Calculated properties

wurtzite-structure AlN with 25% of its cation sites occupied by Sc, cell and ions relaxed to zero stress, single Al₃₆Sc₁₂N₄₈ SQS cell / r2SCAN meta-GGA (remark: the same calculation in r2SCAN+rVV10 missed its lab check) / ε∞,⊥: 4.77 / εzz^∞ (z ∥ c): 4.99
wurtzite GaN with Zn on 25% of the cation sites and Zr on 25% of the cation sites, stress-free, one quasi-random Ga24Zn12Zr12N48 cell / DFT-LDA (remark: the same calculation in r2SCAN+rVV10 missed its lab check) / ε∞,⊥: 6.97 / εzz^∞ (z ∥ c): 7.13